Computed values

| formula | space group | system | measured | theory | remark | result |
|---|---|---|---|---|---|---|
| BaPd2Sb | R-3m | - | - | DFT (PBEsol) | - | bulk modulus 62 GPa |
| InAl3Sb2As2 | Cm | biaxially strained by -1.6% in the (010) plane | - | PET-MAD-S 1.6+D3(BJ) (machine-learned potential) | without LO-TO splitting | top optical phonon 373 cm⁻¹ |
| GaAl4As5 | I-4 | - | - | DFT (PBEsol) | - | longitudinal speed of sound in a polycrystal 5.580 km/s; transverse speed of sound in a polycrystal 3.160 km/s; elastic Debye temperature 368.9 K |
| IrPdO4 | Cmmm | +1.5% biaxial strain in the (001) plane | - | LDA+SOC | - | theoretical band gap 0.00 eV |
| B2 PtAl | Pm-3m | - | PtAl (P213): density 12.8 g/cm³ (X-ray) | r2SCAN meta-GGA | - | density 12.79 g/cm³; mean distance to the nearest neighbour 2.656 Å; lattice constant a 3.066 Å; mean distance from the Pt site to its 8 nearest neighbours 2.656 Å |
| vacancy-ordered double perovskite Cs2PdI6 | - | - | - | r2SCAN meta-GGA | - | theoretical smallest direct gap 0.214 eV |
| BaCuZn3 | I4mm | lattice parameters set to BaPtZn3 values | - | HSE06 hybrid DFT | - | theoretical band gap 0.00 eV |
| Cu2HgGeS2Se2 | C2 | - | - | r2SCAN meta-GGA | - | lattice constant a 12.11 Å; lattice constant b 5.641 Å; lattice constant c 5.654 Å; density 6.011 g/cm³; mean distance to the nearest neighbour 2.341 Å; β of the conventional cell 117.1 ° |
| Ti2RuRh | Fm-3m | - | - | HSEsol | - | theoretical band gap 0.00 eV |
| CdZn4Te5 | P3m1 | - | - | SG4 | - | hole mass (harmonic mean over directions) 0.291 m_e |
| TiPt2S2Se4 | P3m1 | - | - | rVV10 | without LO-TO splitting | top optical phonon 303 cm⁻¹ |
| Mg2HgO3 | P42/mmc | - | - | PET-MAD-S 1.6 (machine-learned potential) | - | volume 16.9 Å³ per atom |